First-principles data

- the gas-phase reaction Ge(OMe)2 → GeH(OMe) + HCHO: transition-state theory on PBE0-D3(BJ) (remark: not checked against measurements; the saddle lies below the separated products) log10 of the high-pressure-limit unimolecular rate constant k∞ in s⁻¹ at 200 °C -5.8, log10 of the high-pressure-limit unimolecular rate constant k∞ in s⁻¹ at 300 °C -2.4, log10 of the high-pressure-limit unimolecular rate constant k∞ in s⁻¹ at 400 °C 0.0
- gas-phase reaction AsH2(OSiMe3) → AsH + SiMe3(OH): transition-state theory on PBE0-D3(BJ) (remark: not checked against measurements; the products need a change of spin) log10 of the high-pressure-limit unimolecular rate constant k∞ in s⁻¹ at 200 °C -10.2, log10 of the high-pressure-limit unimolecular rate constant k∞ in s⁻¹ at 300 °C -6.0, log10 of the high-pressure-limit unimolecular rate constant k∞ in s⁻¹ at 400 °C -3.1
- gas-phase reaction InH2(tBu) → InH3 + Me2C=CH2: transition-state theory on PBE0-D3(BJ) (remark: not checked against measurements) log10 of the high-pressure-limit unimolecular rate constant k∞ in s⁻¹ at 200 °C -3.7, log10 of the high-pressure-limit unimolecular rate constant k∞ in s⁻¹ at 300 °C -0.8, log10 of the high-pressure-limit unimolecular rate constant k∞ in s⁻¹ at 400 °C 1.2
- gas-phase reaction TaCl4(NMe2) → TaHCl4 + MeN=CH2: transition-state theory on ωB97M-V//PBE0-D3(BJ) (remark: not checked against measurements; the saddle lies below the separated products) log10 of the high-pressure-limit unimolecular rate constant k∞ in s⁻¹ at 200 °C -7.1, log10 of the high-pressure-limit unimolecular rate constant k∞ in s⁻¹ at 300 °C -3.6, log10 of the high-pressure-limit unimolecular rate constant k∞ in s⁻¹ at 400 °C -1.1
- gas-phase reaction BH2(NHtBu) → BH + tBuNH2: transition-state theory on ωB97M(2)//PBE0-D3(BJ) (remark: not checked against measurements; the saddle lies below the separated products; the program warned about an electronic state) log10 of the high-pressure-limit unimolecular rate constant k∞ in s⁻¹ at 200 °C -37.7, log10 of the high-pressure-limit unimolecular rate constant k∞ in s⁻¹ at 300 °C -28.0, log10 of the high-pressure-limit unimolecular rate constant k∞ in s⁻¹ at 400 °C -21.2
- gas-phase reaction SeH(nPr) → SeH2 + propene: transition-state theory on PBE0-D3(BJ) (remark: not checked against measurements) log10 of the high-pressure-limit unimolecular rate constant k∞ in s⁻¹ at 200 °C -14.8, log10 of the high-pressure-limit unimolecular rate constant k∞ in s⁻¹ at 300 °C -9.7, log10 of the high-pressure-limit unimolecular rate constant k∞ in s⁻¹ at 400 °C -6.2
- the gas-phase reaction Sr(NMe2)2 → SrH(NMe2) + MeN=CH2: transition-state theory on PBE0-D3(BJ) (remark: not checked against measurements; the saddle lies below the separated products) log10 of the high-pressure-limit unimolecular rate constant k∞ in s⁻¹ at 200 °C 0.1, log10 of the high-pressure-limit unimolecular rate constant k∞ in s⁻¹ at 300 °C 3.5, log10 of the high-pressure-limit unimolecular rate constant k∞ in s⁻¹ at 400 °C 5.6
- gas-phase reaction SiMe2(OMe)2 → SiHMe2(OMe) + HCHO: transition-state theory on ωB97M-V//PBE0-D3(BJ) (remark: not checked against measurements) log10 of the high-pressure-limit unimolecular rate constant k∞ in s⁻¹ at 200 °C -20.6, log10 of the high-pressure-limit unimolecular rate constant k∞ in s⁻¹ at 300 °C -14.7, log10 of the high-pressure-limit unimolecular rate constant k∞ in s⁻¹ at 400 °C -10.6
- the gas-phase reaction GaCl2(OtBu) → GaCl2(OH) + Me2C=CH2: transition-state theory on ωB97M-V//PBE0-D3(BJ) (remark: not checked against measurements) log10 of the high-pressure-limit unimolecular rate constant k∞ in s⁻¹ at 200 °C -11.0, log10 of the high-pressure-limit unimolecular rate constant k∞ in s⁻¹ at 300 °C -6.5, log10 of the high-pressure-limit unimolecular rate constant k∞ in s⁻¹ at 400 °C -3.4
- gas-phase reaction SiMe3(iPr) → SiHMe3 + propene: transition-state theory on ωB97M(2)//PBE0-D3(BJ) (remark: not checked against measurements) log10 of the high-pressure-limit unimolecular rate constant k∞ in s⁻¹ at 200 °C -29.1, log10 of the high-pressure-limit unimolecular rate constant k∞ in s⁻¹ at 300 °C -21.8, log10 of the high-pressure-limit unimolecular rate constant k∞ in s⁻¹ at 400 °C -16.6
- gas-phase reaction SnH3(NHtBu) → SnH2 + tBuNH2: transition-state theory on PBE0-D3(BJ) (remark: not checked against measurements) log10 of the high-pressure-limit unimolecular rate constant k∞ in s⁻¹ at 200 °C -7.1, log10 of the high-pressure-limit unimolecular rate constant k∞ in s⁻¹ at 300 °C -3.6, log10 of the high-pressure-limit unimolecular rate constant k∞ in s⁻¹ at 400 °C -1.0
- the gas-phase reaction InMe2(nBu) → InHMe2 + C4H8, C4H8: 1-butene: transition-state theory on CCSD(T)//PBE0-D3(BJ) (remark: not checked against measurements) log10 of the high-pressure-limit unimolecular rate constant k∞ in s⁻¹ at 200 °C -3.7, log10 of the high-pressure-limit unimolecular rate constant k∞ in s⁻¹ at 300 °C -0.8, log10 of the high-pressure-limit unimolecular rate constant k∞ in s⁻¹ at 400 °C 1.2
- gas-phase reaction P(OMe)3 → PH(OMe)2 + HCHO: transition-state theory on r²SCAN-D4//PBE0-D3(BJ) (remark: not checked against measurements) log10 of the high-pressure-limit unimolecular rate constant k∞ in s⁻¹ at 200 °C -14.8, log10 of the high-pressure-limit unimolecular rate constant k∞ in s⁻¹ at 300 °C -10.0, log10 of the high-pressure-limit unimolecular rate constant k∞ in s⁻¹ at 400 °C -6.6
- the gas-phase reaction Nb(NtBu)H(NEt2)2 → Nb(NtBu)(NEt2) + HNEt2: transition-state theory on CCSD(T)//PBE0-D3(BJ) (remark: not checked against measurements; the saddle lies below the separated products; a ground state's spin is unsure; the products need a change of spin) log10 of the high-pressure-limit unimolecular rate constant k∞ in s⁻¹ at 200 °C -14.8, log10 of the high-pressure-limit unimolecular rate constant k∞ in s⁻¹ at 300 °C -8.6, log10 of the high-pressure-limit unimolecular rate constant k∞ in s⁻¹ at 400 °C -4.3
- gas-phase reaction ZrCl3(NHEt) → ZrCl3(NH2) + C2H4: transition-state theory on PBE0-D3(BJ) (remark: not checked against measurements) log10 of the high-pressure-limit unimolecular rate constant k∞ in s⁻¹ at 200 °C -20.1, log10 of the high-pressure-limit unimolecular rate constant k∞ in s⁻¹ at 300 °C -14.2, log10 of the high-pressure-limit unimolecular rate constant k∞ in s⁻¹ at 400 °C -10.0
- gas-phase reaction SiH3(NEtMe) → SiH3(NHMe) + C2H4: transition-state theory on ωB97M(2)//PBE0-D3(BJ) (remark: not checked against measurements) log10 of the high-pressure-limit unimolecular rate constant k∞ in s⁻¹ at 200 °C -19.0, log10 of the high-pressure-limit unimolecular rate constant k∞ in s⁻¹ at 300 °C -13.3, log10 of the high-pressure-limit unimolecular rate constant k∞ in s⁻¹ at 400 °C -9.4
- the gas-phase reaction MoHBr4 → MoBr3 + HBr: transition-state theory on r²SCAN-D4//PBE0-D3(BJ) (remark: not checked against measurements; the products need a change of spin) log10 of the high-pressure-limit unimolecular rate constant k∞ in s⁻¹ at 200 °C -0.3, log10 of the high-pressure-limit unimolecular rate constant k∞ in s⁻¹ at 300 °C 2.2, log10 of the high-pressure-limit unimolecular rate constant k∞ in s⁻¹ at 400 °C 4.0
- gas-phase reaction GaMe2(tBu) → GaHMe2 + Me2C=CH2: transition-state theory on ωB97M(2)//PBE0-D3(BJ) (remark: not checked against measurements) log10 of the high-pressure-limit unimolecular rate constant k∞ in s⁻¹ at 200 °C -5.1, log10 of the high-pressure-limit unimolecular rate constant k∞ in s⁻¹ at 300 °C -2.1, log10 of the high-pressure-limit unimolecular rate constant k∞ in s⁻¹ at 400 °C 0.1
- the gas-phase reaction BCl2(NEtMe) → BHCl2 + MeN=CHMe: transition-state theory on CCSD(T)//PBE0-D3(BJ) (remark: not checked against measurements) log10 of the high-pressure-limit unimolecular rate constant k∞ in s⁻¹ at 200 °C -14.8, log10 of the high-pressure-limit unimolecular rate constant k∞ in s⁻¹ at 300 °C -9.9, log10 of the high-pressure-limit unimolecular rate constant k∞ in s⁻¹ at 400 °C -6.5
- the gas-phase reaction PH2(OtBu) → PH2(OH) + Me2C=CH2: transition-state theory on r²SCAN-D4//PBE0-D3(BJ) (remark: not checked against measurements) log10 of the high-pressure-limit unimolecular rate constant k∞ in s⁻¹ at 200 °C -6.6, log10 of the high-pressure-limit unimolecular rate constant k∞ in s⁻¹ at 300 °C -2.9, log10 of the high-pressure-limit unimolecular rate constant k∞ in s⁻¹ at 400 °C -0.3
- gas-phase reaction WHCl4 → WCl3 + HCl: transition-state theory on ωB97M(2)//PBE0-D3(BJ) (remark: not checked against measurements; the products need a change of spin) log10 of the high-pressure-limit unimolecular rate constant k∞ in s⁻¹ at 200 °C -5.7, log10 of the high-pressure-limit unimolecular rate constant k∞ in s⁻¹ at 300 °C -2.2, log10 of the high-pressure-limit unimolecular rate constant k∞ in s⁻¹ at 400 °C 0.2
- the gas-phase reaction Zn(OEt)2 → ZnH(OEt) + MeCHO: transition-state theory on PBE0-D3(BJ) (remark: not checked against measurements) log10 of the high-pressure-limit unimolecular rate constant k∞ in s⁻¹ at 200 °C -2.8, log10 of the high-pressure-limit unimolecular rate constant k∞ in s⁻¹ at 300 °C 0.0, log10 of the high-pressure-limit unimolecular rate constant k∞ in s⁻¹ at 400 °C 2.0
- gas-phase reaction As(iPr)3 → AsH(iPr)2 + propene: transition-state theory on CCSD(T)//PBE0-D3(BJ) (remark: not checked against measurements) log10 of the high-pressure-limit unimolecular rate constant k∞ in s⁻¹ at 200 °C -14.9, log10 of the high-pressure-limit unimolecular rate constant k∞ in s⁻¹ at 300 °C -9.9, log10 of the high-pressure-limit unimolecular rate constant k∞ in s⁻¹ at 400 °C -6.4
- the gas-phase reaction SnCl3(StBu) → SnCl3(SH) + Me2C=CH2: transition-state theory on ωB97M-V//PBE0-D3(BJ) (remark: not checked against measurements) log10 of the high-pressure-limit unimolecular rate constant k∞ in s⁻¹ at 200 °C -5.4, log10 of the high-pressure-limit unimolecular rate constant k∞ in s⁻¹ at 300 °C -2.0, log10 of the high-pressure-limit unimolecular rate constant k∞ in s⁻¹ at 400 °C 0.5
- the gas-phase reaction BiH2Ph → BiH + C6H6: transition-state theory on ωB97M(2)//PBE0-D3(BJ) (remark: not checked against measurements; the products need a change of spin) log10 of the high-pressure-limit unimolecular rate constant k∞ in s⁻¹ at 200 °C -0.8, log10 of the high-pressure-limit unimolecular rate constant k∞ in s⁻¹ at 300 °C 1.6, log10 of the high-pressure-limit unimolecular rate constant k∞ in s⁻¹ at 400 °C 3.3
- gas-phase reaction SbH2(OEt) → SbH3 + MeCHO: transition-state theory on r²SCAN-D4//PBE0-D3(BJ) (remark: not checked against measurements) log10 of the high-pressure-limit unimolecular rate constant k∞ in s⁻¹ at 200 °C -10.0, log10 of the high-pressure-limit unimolecular rate constant k∞ in s⁻¹ at 300 °C -5.9, log10 of the high-pressure-limit unimolecular rate constant k∞ in s⁻¹ at 400 °C -3.0
- gas-phase reaction AlH2(OEt) → AlH3 + MeCHO: transition-state theory on CCSD(T)//PBE0-D3(BJ) (remark: not checked against measurements; the saddle lies below the separated products) log10 of the high-pressure-limit unimolecular rate constant k∞ in s⁻¹ at 200 °C -4.8, log10 of the high-pressure-limit unimolecular rate constant k∞ in s⁻¹ at 300 °C -1.3, log10 of the high-pressure-limit unimolecular rate constant k∞ in s⁻¹ at 400 °C 0.9
- gas-phase reaction SiMe3(NHiPr) → SiMe3(NH2) + propene: transition-state theory on ωB97M-V//PBE0-D3(BJ) (remark: not checked against measurements) log10 of the high-pressure-limit unimolecular rate constant k∞ in s⁻¹ at 200 °C -18.9, log10 of the high-pressure-limit unimolecular rate constant k∞ in s⁻¹ at 300 °C -13.3, log10 of the high-pressure-limit unimolecular rate constant k∞ in s⁻¹ at 400 °C -9.4
- gas-phase reaction GeH3(iBu) → GeH2 + isobutane: transition-state theory on PBE0-D3(BJ) (remark: not checked against measurements) log10 of the high-pressure-limit unimolecular rate constant k∞ in s⁻¹ at 200 °C -12.9, log10 of the high-pressure-limit unimolecular rate constant k∞ in s⁻¹ at 300 °C -8.3, log10 of the high-pressure-limit unimolecular rate constant k∞ in s⁻¹ at 400 °C -5.0
- the gas-phase reaction Ti(iBu)4 → TiH(iBu)3 + Me2C=CH2: transition-state theory on PBE0-D3(BJ)//ωB97M-V (remark: not checked against measurements; the saddle lies below the separated products) log10 of the high-pressure-limit unimolecular rate constant k∞ in s⁻¹ at 200 °C -0.8, log10 of the high-pressure-limit unimolecular rate constant k∞ in s⁻¹ at 300 °C 1.5, log10 of the high-pressure-limit unimolecular rate constant k∞ in s⁻¹ at 400 °C 3.2
- gas-phase reaction SiMe3(nBu) → SiHMe3 + C4H8, C4H8: 1-butene: transition-state theory on PBE0-D3(BJ) (remark: not checked against measurements) log10 of the high-pressure-limit unimolecular rate constant k∞ in s⁻¹ at 200 °C -25.5, log10 of the high-pressure-limit unimolecular rate constant k∞ in s⁻¹ at 300 °C -18.7, log10 of the high-pressure-limit unimolecular rate constant k∞ in s⁻¹ at 400 °C -13.9
- the gas-phase reaction SiCl3(NEt2) → SiHCl3 + EtN=CHMe: transition-state theory on ωB97M(2)//PBE0-D3(BJ) (remark: not checked against measurements) log10 of the high-pressure-limit unimolecular rate constant k∞ in s⁻¹ at 200 °C -19.3, log10 of the high-pressure-limit unimolecular rate constant k∞ in s⁻¹ at 300 °C -13.6, log10 of the high-pressure-limit unimolecular rate constant k∞ in s⁻¹ at 400 °C -9.6